| Crystal | Space group | System | Theory | Result |
|---|---|---|---|---|
| PbHf4GeAs6 | No. 121 | - | hybrid DFT (HSE06) | cell volume per atom 19.6 Å³/atom |
| Cu3PtRh2 | No. 38 | +6.75% shear strain between [100] and [010] | DFT (r2SCAN) | average nearest-neighbor distance 2.565 angstrom; shortest Pt nearest-neighbour distance 2.589 angstrom; maximum distance from Pt to its first-shell neighbors 2.770 angstrom |
| KHCl2 | No. 166 | on the lattice of TlHCl2 | DFT-PBEsol | calculated E_g^dir 5.432 eV |
| K6OPo2 | No. 164 | - | DFT (r2SCAN) | a-axis lattice constant 7.670 angstrom; c-axis length 6.083 angstrom; density ρ 3.582 g/cm³; average nearest-neighbor distance 2.847 angstrom |